Calculated properties

hexagonal perovskite Ba5Ta4O15, Cd_Ta defect (3-fold site), 1 in 4 / evGW0@r2SCAN / calculated occupied-unoccupied gap: 2.002 eV
rutile WO2(101) slab (#136), 4.7 Å film / rev-vdW-DF2 (remark: doubtful: it includes the strain energy of another functional's geometry) / surface energy σ: 1.51 J m-2
MoRh3Al2 (P4/mmm) / PET-OMat-S (machine-learned potential) / single-crystal elastic constant C44: 144.0 GPa / isotropic Poisson ratio (VRH): 0.263 / isotropic aggregate VP: 6.409 km s⁻¹ / transverse elastic wave velocity in the polycrystal: 3.636 km s⁻¹ / θD from the mean sound velocity: 500.6 K
Pd3NiS4 (P42/m) / DFT (PBEsol) / cell volume per atom: 16.2 Å³ per atom